First-principles data

RbNaMgO₂ (C2/c) (+1.5% equibiaxial strain in (001)) was studied in B3LYP, where its V/N equals 16.6 Å³/atom.